DFT results

formula  symmetry  system  theory  remark  result
Lu<sub>2</sub>Pt  Pnma, #62  r2SCAN-optimized geometry with lattice parameters b < a < c  r2SCAN + Boltzmann transport with a constant mean free path  not checked against measurements  [ρ(B) − ρ(0)]/ρ(0) (orbital, B ⊥ J, mean of three axes, Bλ = 100 T nm) 2.8 %; [ρ(B) − ρ(0)]/ρ(0) (orbital, B ⊥ J, mean of three axes, Bλ = 1000 T nm) 62 %; orbital LMR at B × MFP = 100 T nm (mean of three axes) 1.3 %; orbital LMR at B × MFP = 1000 T nm (mean of three axes) 23 %
amorphous Ta2O5 with 4.7 OH per nm²  -  reaction O-H* + Ru(EtCp)2 → O-Ru(EtCp)* + EtCpH (Ru(EtCp)2 = bis(ethylcyclopentadienyl)ruthenium) at a full inhibitor layer of acetylacetone (enol) (bound by Hacac + OH* → C5H7O2* + H2O; 3.1 per nm²), less one molecule per cell,, 1.27 nm² cell  r2SCAN+rVV10  one patch of a glass that a learned potential made; the slab has a lower form  Bader partial charge on the reacting O atom in the transition-state structure -1.25 e; Bader partial charge on the reacting H atom in the transition-state structure 0.44 e; Bader partial charge on the reacting Ru atom in the transition-state structure 0.79 e; Bader partial charge on the reacting C atom in the transition-state structure -0.20 e
OH-terminated SiO<sub>2</sub>(101) (α-cristobalite, single silanols, 4.9 OH nm⁻²)  -  etch step (*CH2)(*O)2SiF + HF(g) + NH3(g) → (*CH2)(*O)SiF2 + *OH + NH3(g) (HF breaking the Si-O back bond, with NH3 as the proton's relay; CH2 in place of one of the site's O neighbours), 1.63 nm² surface cell  HSE06-D3(BJ)//r2SCAN+rVV10 with a CCSD(T) cluster correction  not checked against measurements; a better way to the gas may need less  E<sub>des</sub> of the gaseous product 0.54 eV
gas-phase dissociative electron attachment e⁻ + SnF4(NCMe) → SnF3(NCMe)⁻ (as loosely held pieces) + F  -  NCMe: acetonitrile  B2GP-PLYP-D3(BJ)//ωB97X-D3(BJ)  not checked against measurements  0 K thermochemical threshold energy 0.43 eV
Al3Nb  I4/mmm  randomly placed interstitial O atoms, D022 structure, 3.1 per 100 lattice sites  DFT-PBEsol  -  d<sub>min</sub>(O–O) 2.51 Å; closest O···Nb contact 2.11 Å; closest O···Al contact 1.82 Å; d<sub>min</sub>(Nb–Nb) 3.77 Å; closest Nb···Al contact 2.64 Å; d<sub>min</sub>(Al–Al) 2.60 Å
(100) face of β-ZrF<sub>4</sub>  -  ligand transfer F* + Hacac → acac* + HF, which hands acac to a top Zr atom (originally bonded to 6 F), 1.54 nm² surface cell  ωB97M-V//r2SCAN+rVV10  r2SCAN+rVV10 missed its lab check on barriers  activation energy E<sub>a</sub>, referenced to the adsorbed state 0.70 eV; transition-state energy vs. reactants at infinite separation -1.29 eV; backward barrier from the adsorbed product state 0.28 eV; largest cumulative energy rise from any state to a later one on the reaction and desorption pathway 0.89 eV
single copper adatom on copper (111) with gallium on a quarter of the top-layer lattice sites  -  -  RPBE  the same calculation in r2SCAN+rVV10 missed its lab check on metal adatoms; the added element's arrangement is assumed  adatom adsorption energy, E<sub>ads</sub> = E(slab+atom) − E(slab) − E(atom) -2.229 eV
TaCl₅* + AlCl₂* -> TaCl₄* + AlCl₃* on Al-terminated Al₃Ta (110)  -  -  harmonic transition-state theory on RPBE//rev-vdW-DF2  the program warned about an electronic state  log10(k<sub>rev</sub>/s⁻¹) at 300 °C, per site at unit coverages -1.0
the reaction Si3H8* → SiH3SiH2SiH2* + H* on Si-terminated NbSi2(10-12)  -  -  RPBE//rev-vdW-DF2  not checked against measurements  reaction energy at infinite separation of the adsorbed species -0.79 eV
amorphous HfO<sub>2</sub> surface bearing 6.7 OH groups per nm²  -  reaction O-H* + HfCp2Cl2 → O-Hf(C5H5)2Cl* + HCl (HfCp2Cl2 = dichlorobis(cyclopentadienyl)hafnium) at a full inhibitor layer of acetylacetone (enol) (bound by Hacac + OH* → C5H7O2* + H2O; 3.3 per nm²), surface cell area 1.19 nm², p = 10 Pa  transition-state theory on r2SCAN+rVV10  not checked against measurements; from a constrained structure, not a true saddle; one patch of a glass that a learned potential made; the final products' energy is unknown; with estimated vibrations  base-10 logarithm of the per-site net rate in s⁻¹ at 150 °C, assuming no competing reactions -34.5; base-10 logarithm of the per-site net rate in s⁻¹ at 250 °C, assuming no competing reactions -28.0; base-10 logarithm of the per-site net rate in s⁻¹ at 350 °C, assuming no competing reactions -23.5
orthorhombic perovskite PbZrO<sub>3</sub>  Pbam, #55  Ca<sub>Zr</sub>  DFT-r2SCAN  this charge state isn't settled  Ca–O nearest-neighbour bond length for charge 0 2.25 Å; calcium displacement from the lattice site in the 0 charge state 0.11 Å; Ca–O nearest-neighbour bond length for charge -2 2.23 Å; calcium displacement from the lattice site in the -2 charge state 0.07 Å
O vacancy in amorphous In–Ga–Zn–O with a cation ratio In:Ga:Zn of 1:4:1  -  174-atom supercell, sample 1  DD-PBE0 + transition-state theory with r2SCAN prefactors  a learned potential made the glass; not checked against measurements; corrected for the glass's own relaxation; a lower path may be missing  effective activation energy of defect diffusion, charge state +2, 100 to 400 °C 2.27 eV; log10 of the frequency factor D<sub>0</sub> for diffusion in cm²/s, charge +2, 100–400 °C -3.1
the gas-phase ligand exchange Cu(P(CH3)3)Cp + AlH3 → CuH(P(CH3)3) + AlH2Cp  -  -  collision-limit rate theory on ωB97M-V//ωB97X-D3(BJ)  not checked against measurements; no saddle was found, and the real rate may be far lower; one step's saddle wasn't found in DFT  log10 of an upper bound on the fraction of collisions that lead to reaction at 100 °C in the high-pressure limit -3.9; log10 of an upper bound on the fraction of collisions that lead to reaction at 200 °C in the high-pressure limit -2.9; log10 of an upper bound on the fraction of collisions that lead to reaction at 300 °C in the high-pressure limit -2.2; log10 of an upper bound on the fraction of collisions that lead to reaction at 400 °C in the high-pressure limit -1.7
amorphous Al<sub>2</sub>O<sub>3</sub> surface bearing 7.2 OH groups per nm²  -  reaction O-[C4H12NSi]* + Ru(EtCp)2 → O-Ru(EtCp)* + [C4H12NSi]EtCp (Ru(EtCp)2 = bis(ethylcyclopentadienyl)ruthenium) at a full inhibitor layer of bis(dimethylamino)dimethylsilane (bound by SiMe2(NMe2)2 + H* → SiC4H12N* + C2H7N; 1.8 per nm²), less one molecule per cell,, 1.11 nm² supercell  HSE06-D3(BJ)//r2SCAN+rVV10  not checked against measurements; a higher saddle may lie on the way; from a constrained structure, not a true saddle; one patch of a glass that a learned potential made; the slab has a lower form  E<sub>TS</sub> − E(separated reactants) 3.30 eV; activation energy E<sub>a</sub> referenced to the adsorbed state 4.58 eV
amorphous multicomponent oxide with In, Ga and Zn cations in a mole ratio of 1:2:1  -  Zn atom (bonded to 4 O at 1.98 to 2.03 Å), pristine structure from quench run 3  DFT-r2SCAN  such values missed their lab check; a learned potential made the glass  QCC C_Q for Zn-67 26.0 MHz; η (EFG) 0.35
a-InGaZnO<sub>4</sub> (cooling rate 270 K/ps)  -  O atom (bonded to 2 Ga and 1 Zn; 2.20 Å from the defect) at interstitial H (charge -1; as a hydroxyl; nearest metals Zn at 2.4 Å, Zn at 2.5 Å, In at 2.7 Å, In at 2.8 Å and Ga at 3.2 Å)  DFT-r2SCAN  such values missed their lab check; a learned potential made the glass; metals trap two of the electrons, and in HSE06 such forms are almost never as stable as charge +1  ¹⁷O quadrupolar coupling constant C_Q -4.76 MHz; η (EFG) 0.54